| formula | symmetry | system | method | result |
|---|---|---|---|---|
| W₄S₅Se₃ | Pm, #6 | +3% biaxial strain parallel to (001), zero out-of-plane strain | PBE+D3(BJ) | m_e* 0.44 m_e |
| GeAs₂STe₃ | - | freestanding sheet | LDA | mean NN distance 2.723 Å; vertical distance between the top and bottom atoms 9.890 Å; unit-cell parameter a 3.901 Å; ⟨d⟩ from the As site to its 6 NNs 2.734 Å |
| InAlSb₂ | P4̄m2, #115 | +0.5% axial strain in the [100] direction | PBE | m_e* 0.03 m_e |
| Pt₃SSe₅ | P3m1, #156 | biaxially strained by +2% in the (0001) plane | PBE+D3(BJ) | density of states N(E) averaged over approximately E_F ± 0.2 eV 0.225 states/eV per atom; E_strain 8.822 meV atom⁻¹; average in-plane normal stress (+ tensile, − compressive) 3.771 GPa |
| Sb₂Te₃ | R3̄m, #166 | biaxially strained by +0.5% in the (0001) plane | PBE+D3(BJ) | E_strain 0.333 meV atom⁻¹; average in-plane normal stress (+ tensile, − compressive) 0.365 GPa |
| Co3N4 | Fd-3m | - | PBE | volume per atom 8.8 Å³ per atom |
| LuAl3O6 | R3 | - | SevenNet-0 (machine-learned potential) | enthalpy of formation -3.15 eV atom⁻¹ |
| VNb₂MoSi₈ | P4/mmm, #123 | - | PET-OMat-S (machine-learned potential) | enthalpy of formation -0.43 eV atom⁻¹ |
| TiW₄ | Fmmm, #69 | biaxially strained by +0.8% in the (001) plane | PBEsol | unit-cell parameter a 3.171 Å; unit cell dimension b 4.514 Å; c-axis lattice parameter 22.14 Å; mass per unit volume 16.42 g/cm³; mean NN distance 2.718 Å; shortest W nearest-neighbour distance 2.715 Å |
| Ge5SiN8 | R-3m | - | LDA | reciprocal of the direction-averaged inverse hole effective mass 0.773 m_e |
| CrFeB₂ | I4₁md, #109 | under uniaxial strain of +2% in the [110] direction, other dimensions fixed | PBE | mean NN distance 1.978 Å; shortest Fe nearest-neighbour distance 2.148 Å; longest Fe bond length in the first coordination shell 2.229 Å |
| CrWN₂ | R3̄m, #166 | lattice parameters set to CrNbN₂ values | PBEsol | mean NN distance 2.092 Å; ⟨d⟩ from the W site to its 6 NNs 2.161 Å |
| CSi₅ | P6̄m2, #187 | +1% biaxial strain parallel to (0001), zero out-of-plane strain | PBEsol | calculated band gap E_g 0.00 eV |
| Zn₃CdS₂SeTe | Cm, #8 | biaxially strained by +1.5% in the (001) plane | HSE06@PBE | calculated smallest direct gap 1.268 eV |
| Sn₃C₂Ge | I4̄m2, #119 | - | PET-OMat-S (machine-learned potential) | enthalpy of formation 0.69 eV atom⁻¹ |
| Pb4GeSeTe4 | R3m | -1.6% biaxial strain in the (0001) plane | MACE-MPA-0 (machine-learned potential) | E_strain 2.791 meV atom⁻¹; average in-plane normal stress (+ tensile, − compressive) -0.854 GPa |
| ThCr2Si2-type BaPd₂As₂ | - | lattice parameters set to CaPd₂As₂ values | PBE | bulk resistivity × MFP, c direction 11.19 10⁻¹⁶ Ω m² |
| PtPdSi₂ | Pmn2₁, #31 | under uniaxial strain of +2% in the [010] direction, other dimensions fixed | PBE | density of states N(E) averaged over approximately E_F ± 0.2 eV 0.247 states/eV per atom; E_strain 4.828 meV atom⁻¹; applied uniaxial stress (σ > 0 for tension) 4.771 GPa |
| corundum-type Mg₄Ta₂O₉ | - | biaxially strained by +1.5% in the (112̄0) plane | PBEsol | E_strain 3.776 meV atom⁻¹; average in-plane normal stress (+ tensile, − compressive) 4.125 GPa |
| HfTi7Si8 | Pm | -2.4% uniaxial strain along [100] | r2SCAN | density of states N(E) averaged over approximately E_F ± 0.4 eV 0.353 states/eV per atom; E_strain 7.715 meV atom⁻¹; applied uniaxial stress (σ > 0 for tension) -6.941 GPa |
| SrSc₂PbO₆ | P4/mmm, #123 | - | PW91 | volume per atom 14.2 Å³ per atom |
| NiBNP | P-6m2 | on the lattice of FeBNP | LDA | net magnetic moment μ 0.00 μB per atom |
| ZrSSe | - | freestanding sheet, ε_biax = +2% in plane | rSCAN | m_e* 0.56 m_e |
| LaZrNO₂ | Pmma, #51 | - | PBE | mass per unit volume 6.277 g/cm³; mean NN distance 2.163 Å; unit-cell parameter a 6.023 Å; unit cell dimension b 3.999 Å; c-axis lattice parameter 6.067 Å; ⟨d⟩ from the Zr site to its 6 NNs 2.114 Å |